Computed values

Task: estimate the r2SCAN result for Au1 In5 Se8 [F-43m, No. 216].
Answer: density of states within about 0.4 eV of the Fermi energy 0.244 states/eV per atom

Task: estimate the PBEsol result for Sr3Ru2O5Br2 [I4/mmm] (+1.5% biaxial strain in the (001) plane).
Answer: density of states within about 0.4 eV of the Fermi energy 0.642 states/eV per atom, E_strained − E_unstrained 2.787 meV per atom and mean in-plane stress σ∥ (positive = tensile) 1.672 GPa

Task: estimate the PBE result for Hf1 N6 Zr5 [C2/m, No. 12] (+1% uniaxial deformation along [001]).
Answer: density of states within about 0.4 eV of the Fermi energy 0.324 states/eV per atom, E_strained − E_unstrained 1.309 meV per atom and uniaxial normal stress (compression negative) 3.747 GPa

Q: What does r2SCAN give for C1 Ge11 [P3m1, No. 156] ((0001) in-plane biaxial strain of +1.6%, no out-of-plane cell relaxation)?
A: The density of states within about 0.4 eV of the Fermi energy is 0.074 states/eV per atom, the E_strained − E_unstrained is 5.990 meV per atom and the mean in-plane stress σ∥ (positive = tensile) is 2.876 GPa.

Q: What does PBEsol give for O5 Si1 W1 [Pmmm, No. 47] (8 GPa)?
A: The density of states within about 0.4 eV of the Fermi energy is 0.287 states/eV per atom.

Task: estimate the optB88-vdW result for TiSn3S4Te4 [C2/m] (+1.8% shear strain between [100] and [010]).
Answer: density of states within about 0.4 eV of the Fermi energy 0.416 states/eV per atom, E_strained − E_unstrained 0.586 meV per atom and shearing stress (τ) 0.354 GPa

Task: estimate the r2SCAN result for HfNbTi2O8 [Cmm2] (at 2.5 GPa) (remark: doubtful).
Answer: density of states within about 0.4 eV of the Fermi energy 0.292 states/eV per atom and spin polarisation in the vicinity of the Fermi level 70.65 %

Q: What does PBEsol give for C1 Ge5 Si6 [P3m1, No. 156]?
A: The density of states within about 0.4 eV of the Fermi energy is 0.089 states/eV per atom.

Q: What does PBE give for Pt3Ni4 [C2/m] (no spin) (remark: doubtful)?
A: The density of states within about 0.4 eV of the Fermi energy is 1.941 states/eV per atom.

Task: estimate the PBE result for Al8 Cu4 Y1 [I4/mmm, No. 139] (biaxially strained by +2% in the (100) plane).
Answer: density of states within about 0.4 eV of the Fermi energy 0.288 states/eV per atom and E_strained − E_unstrained 6.928 meV per atom

Q: What does LDA give for O9 Se1 W2 [P4/mmm, No. 123] (remark: doubtful: the average over energy may be far from the value at the Fermi level itself, and can even change the other way)?
A: The density of states within about 0.4 eV of the Fermi energy is 0.338 states/eV per atom.

Task: estimate the PBE+D3 result for Ca3Ga8 [Immm] (+2% biaxial strain in the (001) plane).
Answer: density of states within about 0.4 eV of the Fermi energy 0.358 states/eV per atom

Task: estimate the PBE+D3(BJ) result for Nb2 Ni1 S5 [Cmcm, No. 63] (biaxially strained by -2.25% in the (010) plane).
Answer: density of states within about 0.4 eV of the Fermi energy 0.297 states/eV per atom, E_strained − E_unstrained 9.764 meV per atom and mean in-plane stress σ∥ (positive = tensile) -3.661 GPa

Task: estimate the PBE result for C3 Nb1 Ta2 [Pmc2_1, No. 26] (lattice parameters set to Ta2NbN3 values).
Answer: density of states within about 0.4 eV of the Fermi energy 0.477 states/eV per atom

Q: What does PBEsol give for Fe2 Ni9 Pt1 [P4/mmm, No. 123] (biaxially strained by +2% in the (001) plane)?
A: The density of states within about 0.4 eV of the Fermi energy is 1.043 states/eV per atom, the spin polarisation in the vicinity of the Fermi level is -54.20 %, the highest spin magnetic moment among all atomic sites is 2.848 Bohr magnetons, the E_strained − E_unstrained is 6.789 meV per atom and the mean in-plane stress σ∥ (positive = tensile) is 4.972 GPa.

Task: estimate the r2SCAN+rVV10 result for Mo1 S8 Ta1 W2 [Pmm2, No. 25].
Answer: density of states within about 0.4 eV of the Fermi energy 0.204 states/eV per atom

Q: What does TPSS give for WMo3 [P-1]?
A: The density of states within about 0.4 eV of the Fermi energy is 0.598 states/eV per atom.

Task: estimate the SCAN result for Ir3 La1 [R-3m, No. 166].
Answer: density of states within about 0.4 eV of the Fermi energy 0.769 states/eV per atom

Task: estimate the r2SCAN result for Cu1 O3 Zn2 [P3m1, No. 156] (remark: doubtful).
Answer: density of states within about 0.4 eV of the Fermi energy 0.335 states/eV per atom and spin polarisation in the vicinity of the Fermi level -77.81 %

Q: What does rev-vdW-DF2 give for Mo2 Te8 Ti1 W1 [Pmm2, No. 25] (biaxially strained by +3% in the (010) plane)?
A: The density of states within about 0.4 eV of the Fermi energy is 0.401 states/eV per atom, the E_strained − E_unstrained is 17.46 meV per atom and the mean in-plane stress σ∥ (positive = tensile) is 3.665 GPa.

Task: estimate the PBEsol result for Hf1 N2 W1 [P3m1, No. 156].
Answer: density of states within about 0.4 eV of the Fermi energy 0.324 states/eV per atom

Task: estimate the PBE result for Pt2NiAg2Cu7 [Pmm2].
Answer: density of states within about 0.4 eV of the Fermi energy 0.455 states/eV per atom

Task: estimate the RPBE result for Nb1 O4 V1 [I4_1md, No. 109] (ferromagnetic (001) planes stacked antiferromagnetically) (remark: doubtful).
Answer: density of states within about 0.4 eV of the Fermi energy 0.507 states/eV per atom

Task: estimate the LAK result for TaWAl10 [P312] (remark: doubtful).
Answer: density of states within about 0.4 eV of the Fermi energy 0.255 states/eV per atom

Task: estimate the LDA result for ReW2O9 [P-3m1].
Answer: density of states within about 0.4 eV of the Fermi energy 0.137 states/eV per atom

Q: What does PBE give for S4 Se4 Ti1 V3 [P-6m2, No. 187]?
A: The density of states within about 0.4 eV of the Fermi energy is 0.426 states/eV per atom, the spin polarisation in the vicinity of the Fermi level is -4.99 % and the highest spin magnetic moment among all atomic sites is 1.085 Bohr magnetons.

Q: What does r2SCAN give for Sn3Ge3As8 [R-3m] (at 2 GPa)?
A: The density of states within about 0.4 eV of the Fermi energy is 0.491 states/eV per atom.

Q: What does PBE give for Co10 Fe3 Pt1 [P3m1, No. 156]?
A: The density of states within about 0.4 eV of the Fermi energy is 1.147 states/eV per atom, the spin polarisation in the vicinity of the Fermi level is -45.65 % and the highest spin magnetic moment among all atomic sites is 2.397 Bohr magnetons.

Task: estimate the LDA result for TaNbC2 [Imma].
Answer: density of states within about 0.4 eV of the Fermi energy 0.333 states/eV per atom and configurational energy (P4/mmm ordering taken as zero) -0.492 meV per atom

Q: What does vdW-DF give for Ag1 Co1 Ni1 [P3m1, No. 156] (-2.25% uniaxial deformation along [0001], cell otherwise fixed) (remark: doubtful)?
A: The density of states within about 0.4 eV of the Fermi energy is 1.188 states/eV per atom, the highest spin magnetic moment among all atomic sites is 1.740 Bohr magnetons, the E_strained − E_unstrained is 4.448 meV per atom and the uniaxial normal stress (compression negative) is -4.733 GPa.

Task: estimate the WC result for Ge4 Ni3 Pt1 [Pmc2_1, No. 26].
Answer: density of states within about 0.4 eV of the Fermi energy 0.314 states/eV per atom

Task: estimate the r2SCAN+D3(BJ) result for NbMo3S8 [Pmm2] (+1.5% shear strain between [100] and [001]).
Answer: density of states within about 0.4 eV of the Fermi energy 0.223 states/eV per atom, E_strained − E_unstrained 1.020 meV per atom and shearing stress (τ) 1.211 GPa